DFT results

[r²SCAN] LiScO2 (lithium scandium oxide) (I41/amd): formation enthalpy = -3.25 eV/atom